DFT results

Task: estimate the r2SCAN+rVV10 result for non-crystalline In2O3-Ga2O3-ZnO (31 mol% In2O3 and 27.8 mol% Ga2O3, balance ZnO) (remark: a learned potential made the glass).
Answer: volumetric mass density 6.09 g/cc

Q: What does r2SCAN+rVV10 give for non-crystalline La2O3-TiO2 (molar ratio 37:63) (remark: a learned potential made the glass)?
A: The minimum thermal conductivity at 300 K (Cahill-Pohl model) is 0.86 W/m-K, the glass-limit thermal conductivity from Cahill's formula for T ≫ ΘD is 0.95 W/m-K, the P-wave velocity VP is 5.00 km s⁻¹ and the transverse speed of sound is 2.53 km s⁻¹.

Task: estimate the hybrid DFT (HSE06) result for non-crystalline SiO2-SrO-Y2O3 (molar ratio 61.4:32.8:5.8) (remark: a learned potential made the glass).
Answer: calculated E_gap (incl. tail states) 5.441 eV

Task: estimate the DFT (r2SCAN) result for non-crystalline Al2O3-SrO (molar ratio 43.9:56.1) (remark: a learned potential made the glass).
Answer: low-frequency dielectric constant 10.258